{"compound": "monoclinic Sr2Mg3Ga2 intermetallic", "space_group": "No. 12", "method": "r2SCAN", "shear modulus of elasticity [GPa]": 21.9, "Young's modulus [GPa]": 53.9, "negative ratio of transverse to axial strain": 0.23, "mass per unit volume [g/cm³]": 3.36, "K [GPa]": 32.6, "universal elastic anisotropy (AU)": 1.2}